Computed values

When positive charge carriers (holes) in RbZnBP2O8 in P-1 is calculated with r2SCAN + spin-orbit coupling (remark: The holes are so heavy that they may hop rather than move in bands, which the calculation assumes), the S at carrier concentration 1e+18 cm⁻³ and T = 300 K is 790 uV/K, the S at carrier concentration 1e+19 cm⁻³ and T = 300 K is 591 uV/K, the S at carrier concentration 1e+20 cm⁻³ and T = 300 K is 393 uV/K and the S at carrier concentration 1e+21 cm⁻³ and T = 300 K is 194 uV/K.
When electrons in Ba2Ca2Sb2O in I4/mmm is calculated with r2SCAN + spin-orbit coupling (remark: The undoped crystal's own electrons and holes change the coefficient by 10 μV/K or more up to 10¹⁸ per cm³ at 600 K and up to 10¹⁸ at 900 K, and the second set's often at heavier doping and lower temperature too. Those values hang on the gap, and on giving electrons and holes the same relaxation time. r2SCAN usually makes a gap too narrow. HSE06 gives these bands a gap of 0.72 eV), the S at carrier concentration 1e+18 cm⁻³ and T = 300 K is -322 uV/K, the S at carrier concentration 1e+19 cm⁻³ and T = 300 K is -145 uV/K and the S at carrier concentration 1e+20 cm⁻³ and T = 300 K is -43 uV/K.